According to HSE06 hybrid DFT, β-Y2Si2O7 [C2/m] has a calculated band-gap energy of 6.61 eV.
At the HSE06+D3 level, NbSeSH [R3m] (-4.5% [11-20] uniaxial strain, lateral dimensions fixed) shows a calculated minimum direct energy gap of 3.000 eV, a reciprocal of the direction-averaged inverse hole effective mass of 0.654 m0, a strain energy per atom of 26.32 meV atom⁻¹ and a σ (uniaxial, tension positive) of -12.48 GPa.
According to SOGGA, PdCr [P4/mmm] has an E_f of 0.10 eV atom⁻¹.
According to SCAN+rVV10, plattnerite (PbO2) (biaxially strained by +1% in the (001) plane) has a strain energy per atom of 1.092 meV atom⁻¹ and an average in-plane normal stress (+ tensile, − compressive) of 1.688 GPa.
At the r2SCAN meta-GGA level, Ga2AlB2Sb5 [R3m] shows a density of 5.374 g/cm3, an average nearest-neighbor distance ⟨dNN⟩ of 2.450 Å, a lattice parameter a of 4.101 Å, a unit cell dimension c of 101.4 Å and an average distance from the Sb site to its first coordination shell of 2.515 Å.
According to evGW0@r²SCAN, perovskite ScYO3 (uniaxial strain ∥ [001]: -3%) has a calculated minimum direct energy gap of 7.283 eV and a median energy of optical excitations of 11.32 eV.
According to r2SCAN meta-GGA, SrMg3PbN4 [Cm] has a Debye characteristic temperature from elastic data of 374.4 K.
According to BLYP, FeMg2H6 [Fm-3m] (shear strain of +6.75% between the [110] and [001] directions) has a strain energy per atom of 5.373 meV atom⁻¹ and a stress in shear of 3.394 GPa.
According to r2SCAN meta-GGA, CuAu-I-type PdMn has an E_f of -0.52 eV atom⁻¹.
At the DFT (PBEsol) level, HT-PtTiGe [Pnma] (shear strain of +1.5% between the [001] and [100] directions) shows a calculated band-gap energy of 0.00 eV.
According to HSE06 hybrid DFT, GaSc3Ca2B4O14 [R3] has a calculated minimum direct energy gap of 6.220 eV.
At the MS0 level, Ba6MgPbO2 [Fm-3m] (+1% biaxial strain in the (001) plane) shows a calculated band-gap energy of 0.00 eV.